At the DFT-r2SCAN level, Pd15PtCu4 in P4/mmm shows an average volume per atom of 14.3 Å³/atom.
At the DFT-r2SCAN level, LaCrAs2 in R-3m shows an average volume per atom of 22.2 Å³/atom.
At the DFT-r2SCAN level, Sc3AlC4 in Immm shows an average volume per atom of 11.6 Å³/atom.
According to DFT-r2SCAN, Fe2Ge in P-3m1 has an average volume per atom of 12.3 Å³/atom.
According to r²SCAN+U, yttrium orthochromite in C2/c has an average volume per atom of 11.0 Å³/atom.
According to DFT-r2SCAN, MnFe3P4 in Pm has an average volume per atom of 11.5 Å³/atom.
According to DFT-r2SCAN, Cu13Au2 in P-1 has an average volume per atom of 12.3 Å³/atom.
According to DFT-r2SCAN, SnNb(PO4)3 in R3c has an average volume per atom of 14.4 Å³/atom.
At the r²SCAN+rVV10 level, KTlB2Cl8 in R-3 shows an average volume per atom of 25.0 Å³/atom.
According to DFT-r2SCAN, Sr2YPd4Sn3 in P-4m2 has an average volume per atom of 24.0 Å³/atom.
At the r²SCAN+rVV10 level, Fr2CaTe2 in Ibam shows an average volume per atom of 50.6 Å³/atom.
At the DFT-r2SCAN level, Ta6Nb2Au in C2/m shows an average volume per atom of 17.9 Å³/atom.
At the DFT-r2SCAN level, Ti3NbMn4 in Pmmm shows an average volume per atom of 13.7 Å³/atom.
At the r²SCAN+rVV10 level, diyttrium tritelluride in P21/m shows an average volume per atom of 35.1 Å³/atom.
At the DFT-r2SCAN level, Sr2Ga2Ge3 in Cmcm shows an average volume per atom of 23.8 Å³/atom.
According to DFT-r2SCAN, Zr2Mo3Cr in R-3m has an average volume per atom of 17.7 Å³/atom.
At the DFT-r2SCAN level, Ir2CuSi in Fm-3m shows an average volume per atom of 12.7 Å³/atom.
According to DFT-r2SCAN, Bi2CdGeO6 in P21/c has an average volume per atom of 15.1 Å³/atom.
At the DFT-r2SCAN level, Hf4MnZn3 in P4/mmm shows an average volume per atom of 17.2 Å³/atom.
According to DFT-r2SCAN, La2Pt3Sn in P63/mmc has an average volume per atom of 24.3 Å³/atom.
At the r²SCAN+rVV10 level, CsPb2PuBr8 in P2/m shows an average volume per atom of 38.4 Å³/atom.
According to DFT-r2SCAN, BaMnAm2S5 in I4/mcm has an average volume per atom of 23.4 Å³/atom.
According to r²SCAN+rVV10, Cs2CdU3S8 in R3m has an average volume per atom of 33.6 Å³/atom.
According to DFT-r2SCAN, NaPbRhF6 in P42nm has an average volume per atom of 15.6 Å³/atom.